{"compound": "Rh5TaTi4", "space_group": "P4/mmm", "method": "r²SCAN", "Re(ε) at 633 nm": 0.56, "imaginary part of the dielectric function at 633 nm": 23}